First-principles data

| formula | space group | system | method | remark | result |
|---|---|---|---|---|---|
| monoclinic ZrO2 | P2_1/c, monoclinic | N_{O} defect, charge +2, spin 1/2, on the O site with 3 Zr at a mean 2.09 Å, about C1 symmetry, nucleus: Zr with 7 O at 2.07 to 2.30 Å, 3.13 Å from the atom with the most spin | PBEsol on HSE06 geometries | the isotropic part is numerically unsure by about 3 MHz; the isotropic part lacks core polarization | isotropic ⁹¹Zr hyperfine coupling a -14.7 MHz |
| dissociative electron attachment to gas-phase Ir(CO)(NH3) producing Ir(CO)⁻ and NH3 | - | - | B2GP-PLYP-D3(BJ)//ωB97X-D3(BJ) | not checked against measurements; includes a large, rough spin-orbit shift | thermochemical threshold energy at 0 K 0.35 eV |
| TiN(111), with a full layer of NH in the places of the next N | - | reaction N-H* + MoO2Cl2 → N-MoO2Cl* + HCl, 0.93 nm² cell | r2SCAN+rVV10 | this method missed its lab check on barriers; crowded by its periodic images; the adsorbed molecule is an ion | activation barrier (from the adsorbed state) 1.29 eV |
| gaseous ZrF4(SMe2) | - | name: (dimethyl sulfide)tetrafluorozirconium | ωB97X-D3(BJ) | - | Zr-F distance (center to ligand) 1.921 Å; Zr-S distance 2.781 Å; smallest F-Zr-F angle 100 degrees; largest F-Zr-F angle 120 degrees; smallest F-Zr-S angle 79 degrees; largest F-Zr-S angle 178 degrees |
| gaseous Cu(acac)(CNMe) | - | name: (acetylacetonato)(methyl isocyanide)copper | ωB97M-V//ωB97X-D3(BJ) | the ion is at best metastable | C 2p share of the extra electron's orbital in the relaxed anion 65 %; N 2p share of the extra electron's orbital in the relaxed anion 11 %; Cu 3d share of the extra electron's orbital in the relaxed anion 5 %; share of the extra electron's orbital in the relaxed anion that lies outside the free atoms' occupied shells 9 %; root-mean-square radius of the extra electron's orbital in the relaxed anion 2.1 Å |
| single Ti atom on freestanding pristine monolayer 1H-NbS2 | - | as adsorbed | rev-vdW-DF2 | the same calculation in r2SCAN+rVV10 missed its lab check | distance from the sheet's mid-plane 2.30 Å |
| a-TiO2 (4.1 OH/nm²) | - | tricarbonyl(trimethylenemethane)ruthenium adsorbed on a full inhibitor layer of bis(dimethylamino)dimethylsilane (bound by SiMe2(NMe2)2 + H* → SiC4H12N* + C2H7N; 2.0 per nm²), supercell area of 1.46 nm² | rev-vdW-DF2//r2SCAN+rVV10 | not checked against measurements; one patch of a glass that a learned potential made | molecular adsorption energy (negative if bound) -0.50 eV |
| EtI adsorbed on amorphous HfO2 with 6.7 OH per nm² | - | adsorbed without dissociation, 0.84/nm² | RPBE-D3//r2SCAN+rVV10 | not checked against measurements; one small patch, and a learned potential made the glass | adsorption energy (negative if bound) -0.81 eV |
| amorphous Si3N4 with 4.3 NH2 and 4.3 NH per nm² | - | HfCl4 adsorbed on a full inhibitor layer of HCOOH (bound by HCOOH + NH2* → CHO2* + NH3; 4.3 per nm²), 1.16 nm² cell | transition-state theory on HSE06-D3(BJ)//r2SCAN+rVV10 | not checked against measurements; one patch of a glass that a learned potential made; the slab has a lower form; with estimated vibrations | Arrhenius activation energy of molecular desorption (250 °C) 1.68 eV; log10 of the rate constant of molecular desorption in s⁻¹ (150 °C) -2.9; log10 of the rate constant of molecular desorption in s⁻¹ (250 °C) 0.9; log10 of the rate constant of molecular desorption in s⁻¹ (350 °C) 3.5 |
| gas-phase dissociation GeMe3(O2CH) → GeMe3 + O2CH | - | - | B2GP-PLYP-D3(BJ)//ωB97X-D3(BJ) | not checked against measurements | bond dissociation energy at 0 K 4.75 eV |
| single Co adatom on one layer of pseudomorphic Cu on Ru(0001) | - | - | r2SCAN+rVV10 | the added element's arrangement is assumed | energy change on exchange with a surface atom -0.509 eV |
| gaseous CF2Cl | - | name: chlorodifluoromethyl radical | r2SCAN-D4//ωB97X-D3(BJ) | - | adiabatic ionization energy 8.56 eV |